Q: What does r2SCAN give for antimony substituted for silicon at the (111) twin boundary in MnP-structured NiSi (substituting for Si 1.6 Å from the boundary plane, one solute atom per 1.14 nm²) (remark: not checked against measurements)?
A: The segregation energy from a substitutional site in bulk NiSi (negative if bound) is -0.52 eV.